DFT results

HISS gives near-interfacial V_O defect with one S atom added, a-HfO2 on a-In2O3 (d_int = 1.0 Å (in a-HfO2, from interface #1)) (remark: one site in one model; the same calculation in HSE06 missed its lab check) a transition level above valence band of amorphous In2O3 (+4/+2) of 1.47 eV and a transition level above valence band of amorphous In2O3 (+2/0) of 2.24 eV.